Calculated properties

At the r²SCAN on r²SCAN+rVV10 geometries level, reacted WOCl4 (split into Cl2OW (on Si) and 2 × Cl (on Si)) on unpassivated silicon (100) in the p(2×2) tilted-dimer structure (coverage 0.85 per nm²) (remark: other products may be lower) shows a shift of the vacuum level by the adsorbate (relative to the adsorbate-free surface) of -0.02 eV.
At the r²SCAN on r²SCAN+rVV10 geometries level, reacted CF2 (split into CF (on Al and O) and F (on Al)) on bare, unpassivated (0001) surface of the α polymorph of Al2O3 (coverage 0.73 per nm²) (remark: other products may be lower) shows a shift of the vacuum level by the adsorbate (relative to the adsorbate-free surface) of 0.50 eV.